Calculated properties

According to r²SCAN+U+rVV10, CsMnScCl6 (space group P312) has an effective density of states in the valence band at 300 K of 8.5e+20 cm^-3, an energy separation to the next valence band of the same spin of 0.00 eV and an energy separation between the spin-up and spin-down valence-band maxima of 1.06 eV.
According to r²SCAN, Na2AgHgF8 (space group P-1) has an effective density of states in the valence band at 300 K of 1.3e+21 cm^-3, an energy separation to the next valence band of the same spin of 0.60 eV and an energy separation between the spin-up and spin-down valence-band maxima of 0.62 eV.
At the r²SCAN+rVV10 level, C12H28N6NiO6 (space group P-1) shows an effective density of states in the valence band at 300 K of 1.6e+20 cm^-3, an energy separation to the next valence band of the same spin of 0.81 eV and an energy separation between the spin-up and spin-down valence-band maxima of 1.39 eV.
According to r²SCAN+U, Cs3MnF6 (space group I4/mmm) has an effective density of states in the valence band at 300 K of 3.6e+20 cm^-3, an energy separation to the next valence band of the same spin of 1.91 eV and an energy separation between the spin-up and spin-down valence-band maxima of 2.36 eV.
At the r²SCAN level, Sr2InPuO6 (space group P21/c) shows an effective density of states in the valence band at 300 K of 1.8e+20 cm^-3, an energy separation to the next valence band of the same spin of 0.00 eV and an energy separation between the spin-up and spin-down valence-band maxima of 0.98 eV.
At the r²SCAN+U level, LaMn2AmO6 (space group Pmc21) shows an effective density of states in the valence band at 300 K of 1.9e+21 cm^-3, an energy separation to the next valence band of the same spin of 0.00 eV and an energy separation between the spin-up and spin-down valence-band maxima of 0.01 eV.
At the r²SCAN level, MgMnCr4Se8 (space group F-43m) shows an effective density of states in the valence band at 300 K of 1.6e+20 cm^-3, an energy separation to the next valence band of the same spin of 0.00 eV and an energy separation between the spin-up and spin-down valence-band maxima of 0.58 eV.
According to r²SCAN, BaAuPuS3 (space group Cmcm) has an effective density of states in the valence band at 300 K of 2.2e+19 cm^-3, an energy separation to the next valence band of the same spin of 0.23 eV and an energy separation between the spin-up and spin-down valence-band maxima of 1.26 eV.
According to r²SCAN+rVV10, Cs2Pa2S5 (space group Cmce) has an effective density of states in the valence band at 300 K of 1.2e+20 cm^-3, an energy separation to the next valence band of the same spin of 0.11 eV and an energy separation between the spin-up and spin-down valence-band maxima of 1.69 eV.
According to r²SCAN+U, lithium manganese oxide (space group C2/m) has an effective density of states in the valence band at 300 K of 1.8e+20 cm^-3, an energy separation to the next valence band of the same spin of 1.62 eV and an energy separation between the spin-up and spin-down valence-band maxima of 0.09 eV.
According to r²SCAN+U, LiMoF6 (space group C2/m) has an effective density of states in the valence band at 300 K of 2.2e+21 cm^-3, an energy separation to the next valence band of the same spin of 2.91 eV and an energy separation between the spin-up and spin-down valence-band maxima of 2.97 eV.
According to r²SCAN+U, Na3V(SO4)3 (space group P-1) has an effective density of states in the valence band at 300 K of 7e+20 cm^-3, an energy separation to the next valence band of the same spin of 0.11 eV and an energy separation between the spin-up and spin-down valence-band maxima of 1.48 eV.
According to r²SCAN+U, Sr2CrRuO6 (space group C2/m) has an effective density of states in the valence band at 300 K of 4.7e+20 cm^-3, an energy separation to the next valence band of the same spin of 0.00 eV and an energy separation between the spin-up and spin-down valence-band maxima of 0.06 eV.
At the r²SCAN+U level, UOCl2 (space group Pbam) shows an effective density of states in the valence band at 300 K of 1.3e+21 cm^-3, an energy separation to the next valence band of the same spin of 0.00 eV and an energy separation between the spin-up and spin-down valence-band maxima of 1.32 eV.
At the r²SCAN+U level, V4O3F5 (space group Cm) shows an effective density of states in the valence band at 300 K of 2.2e+20 cm^-3 and an energy separation to the next valence band of the same spin of 0.17 eV.
According to r²SCAN+U, YTi(PO4)2 (space group C2) has an effective density of states in the valence band at 300 K of 5.2e+20 cm^-3, an energy separation to the next valence band of the same spin of 2.29 eV and an energy separation between the spin-up and spin-down valence-band maxima of 2.23 eV.
At the r²SCAN level, SnNbF6 (space group C2/m) shows an effective density of states in the valence band at 300 K of 1.4e+20 cm^-3 and an energy separation between the spin-up and spin-down valence-band maxima of 2.82 eV.
At the r²SCAN level, Nb8O3(PO4)(P2O7)7 (space group P1) shows an effective density of states in the valence band at 300 K of 2.2e+20 cm^-3, an energy separation to the next valence band of the same spin of 0.10 eV and an energy separation between the spin-up and spin-down valence-band maxima of 2.39 eV.
At the r²SCAN+U level, Sr2NiCmO6 (space group Fm-3m) shows an effective density of states in the valence band at 300 K of 2.2e+19 cm^-3, an energy separation to the next valence band of the same spin of 0.21 eV and an energy separation between the spin-up and spin-down valence-band maxima of 0.53 eV.
At the r²SCAN+U level, MnCrAsO6 (space group P42nm) shows an effective density of states in the valence band at 300 K of 3.7e+20 cm^-3, an energy separation to the next valence band of the same spin of 0.00 eV and an energy separation between the spin-up and spin-down valence-band maxima of 0.62 eV.
According to r²SCAN+rVV10, K3GdP2 (space group Ibam) has an effective density of states in the valence band at 300 K of 4.2e+19 cm^-3, an energy separation to the next valence band of the same spin of 0.16 eV and an energy separation between the spin-up and spin-down valence-band maxima of 0.18 eV.
At the r²SCAN+U level, LiCrAmF6 (space group P21/c) shows an effective density of states in the valence band at 300 K of 2.1e+21 cm^-3 and an energy separation to the next valence band of the same spin of 0.00 eV.
According to r²SCAN+U, CoMn(PO4)2 (space group P1) has an effective density of states in the valence band at 300 K of 1.1e+20 cm^-3, an energy separation to the next valence band of the same spin of 0.72 eV and an energy separation between the spin-up and spin-down valence-band maxima of 0.80 eV.
At the r²SCAN level, TlPuGeO5 (space group P-1) shows an effective density of states in the valence band at 300 K of 6e+20 cm^-3, an energy separation to the next valence band of the same spin of 0.03 eV and an energy separation between the spin-up and spin-down valence-band maxima of 0.18 eV.